Simulation summary

- CON₂S₂ (P-1): r2SCAN+D4 volume 16.7 A^3/atom
- CsLa₄Sb₃SeS (R3m): HSE06 computed min. direct gap 0.96 eV, density 5.52 g/cm3, E_compound − E_competing phases 16 meV atom⁻¹
- half-Heusler ScNiBi (F-43m): r2SCAN+rVV10 formation energy per atom -0.71 eV atom⁻¹
- PrIrGe (Pnma): PBE formation energy per atom -0.77 eV atom⁻¹
- ordered W₀.₅Mo₀.₅Pt (Pmm2): r²SCAN computed VBM–CBM gap 0.00 eV
- BaCu2As2 (I4/mmm): PBE volume 20.9 A^3/atom
- HfCuSiAs (P4/nmm): r²SCAN volume 15.9 A^3/atom
- LaSm₂Nb₃O₁₂ (I4₁/amd): r²SCAN (remark: 4f moments left out) magnetization M 0.00 μ_B/atom
- La₃Ru₂Rh₄Ga₉ (Cmmm): r²SCAN volume 17.9 A^3/atom
- Na2CdO2 (P42/nmc): r²SCAN computed VBM–CBM gap 1.16 eV
- MgZrN₂ (R-3m): r²SCAN volume 11.4 A^3/atom
- Sr₂GaOsO₆ (P4/mmm): HSE06 magnetization M 0.00 μ_B/atom